Computed values

clean Si(001)-2×1, calculated in a cell of four dimers, reaction AsH3(g) → AsH2* + H* (dissociative adsorption) at the two atoms of one dimer (bare Si and bare Si), 1.18 nm² cell; transition-state theory on rev-vdW-DF2//r²SCAN+rVV10 (remark: r2SCAN+rVV10 missed its lab check on barriers); log10 of the rate in s⁻¹ per unoccupied site for gas-phase reactant at 1 Torr crossing the barrier at 400 °C: 4.2; log10 of the rate in s⁻¹ per unoccupied site for gas-phase reactant at 1 Torr crossing the barrier at 600 °C: 3.8; log10 of the rate in s⁻¹ per unoccupied site for gas-phase reactant at 1 Torr crossing the barrier at 800 °C: 3.7; log10 of the rate in s⁻¹ per unoccupied site for gas-phase reactant at 1 Torr crossing the barrier at 1000 °C: 3.6; lg(k/s⁻¹), adsorbed state → TS, at 400 °C: 8.9; lg(k/s⁻¹), adsorbed state → TS, at 600 °C: 9.8
stepped 4H-SiC(0001) surface with bilayer steps, H-terminated except at the reaction site, reaction SiCl2(g) + CH3* → CH2(SiHCl2)* (insertion in a surface bond) at a surface C atom at a step's edge, a neighbouring C bears H, 2.62 nm² cell; transition-state theory on ωB97M-V//r²SCAN+rVV10 with a CCSD(T) cluster correction (remark: not checked against measurements); log10 of the rate in s⁻¹ per unoccupied site for gas-phase reactant at 1 Torr crossing the barrier at 1100 °C: -4.6; log10 of the rate in s⁻¹ per unoccupied site for gas-phase reactant at 1 Torr crossing the barrier at 1350 °C: -3.5; log10 of the rate in s⁻¹ per unoccupied site for gas-phase reactant at 1 Torr crossing the barrier at 1600 °C: -2.7; lg(k/s⁻¹), adsorbed state → TS, at 1100 °C: 5.0
α-cristobalite SiO₂(101) surface with 4.9 single silanols/nm², etch step (*O)3ZrF + HF(g) → (*O)2ZrF2···*OH (HF adding across the Zr-O back bond; Zr in place of the reacting Si atom), 1.63 nm² cell; transition-state theory on RPBE//r²SCAN+rVV10 (remark: r2SCAN+rVV10 missed its lab check on barriers; a lower path may exist); log10 of the forward rate per vacant site (s⁻¹) from the gas at a reactant partial pressure of 1 Torr and 600 °C: 2.6
Ge(110), with one H on each top Ge atom, etch step (*Ge)(*GeH)2GeF + HF(g) → (*Ge)(*GeH)GeF2 + *GeH2 (HF breaking the Ge-Ge chain bond), 1.36 nm² cell; transition-state theory on RPBE//r²SCAN+rVV10 (remark: r2SCAN+rVV10 missed its lab check on barriers); log10 of the forward rate per vacant site (s⁻¹) from the gas at a reactant partial pressure of 1 Torr and 25 °C: -28.7; log10 of the forward rate per vacant site (s⁻¹) from the gas at a reactant partial pressure of 1 Torr and 250 °C: -15.1; log10 of the forward rate per vacant site (s⁻¹) from the gas at a reactant partial pressure of 1 Torr and 600 °C: -7.7; log₁₀[k(25 °C)/s⁻¹] for reaction from the adsorbed complex: -22.6; log₁₀[k(250 °C)/s⁻¹] for reaction from the adsorbed complex: -7.7